Computed values

compound & method & remark & 0 K thermochemical threshold energy [eV] \\
\hline
the gas-phase dissociative electron attachment e⁻ + TiHCl2 → TiHCl⁻ + Cl & CCSD(T)//ωB97X-D3(BJ) & not checked against measurements; a ground state's spin is unsure & 3.91 \\